First-principles data

Formula	System	Functional	Remark	Result
Hf at the Σ3 (112)[1-10] symmetric tilt grain boundary in fcc Cu	substituting for Cu 1.1 Å from the boundary plane, one solute atom per 0.63 nm²	r2SCAN meta-GGA	this method missed its lab check	solute binding energy relative to a substitutional site in bulk Cu, negative if bound 0.08 eV
Cr at the coincidence interface of Cu(111) with Ru(0001)	one solute atom per 0.72 nm², matched at 13:12 surface cells, rotated by 16.1°, Ru strained by -2.7% and -2.7%	r2SCAN meta-GGA	not checked against measurements; an idealized interface, with no sites tried inside the Ru	solute segregation energy to the lowest-energy site from a substitutional site in bulk Cu (negative if bound) -0.30 eV